compound; case; theory; remark; result
N_O point defect close to the interface of amorphous Al2O3 on amorphous In3GaZn2O8; a-In3GaZn2O8 side of interface 1, d = 6.9 Å; r2SCAN; "one site in one model; a metastable level in HSE06; the glass itself may hold the carrier; includes a wider rearrangement of the stack; its depth differs with its charge; the same calculation in HSE06 missed its lab check"; "(+5/+4) charge transition level above the a-In3GaZn2O8 VBM 0.74 eV; (+4/+3) charge transition level above the a-In3GaZn2O8 VBM 0.52 eV"
N_O point defect close to the interface of amorphous HfO2 on amorphous In3GaZn2O8; layer: amorphous In3GaZn2O8, distance from interface 1: 6.4 Å, bonded atoms: 1 Ga + 2 In + 1 Zn; r2SCAN; "one site in one model; the glass itself may hold the carrier; includes a wider rearrangement of the stack; not converged with the cell's size; its depth differs with its charge; the same calculation in HSE06 missed its lab check"; "(+5/+4) charge transition level above the a-In3GaZn2O8 VBM 0.27 eV; (+4/+2) charge transition level above the a-In3GaZn2O8 VBM 0.41 eV"